- a-HfO2 with OH coverage of 6.7 nm⁻², Br atom (bonded to Si; accepting an H bond from O; one of 3 alike) of intact adsorbed SiBr4, adsorbate coverage of 0.84 per nm²: r2SCAN on r2SCAN+rVV10 geometries (remark: one small patch, and a learned potential made the glass; at best metastable, as a reacted form is lower) Bader charge on Br in the ground state -0.65 e, q_Bader(Br) with the core hole (hole charge included) 0.04 e, adsorbate Bader electron gain in the core-hole state (overstates charge transfer) 0.14, range of initial-state Br 3d5/2 core-level shifts among like atoms (max − min) 0.20 eV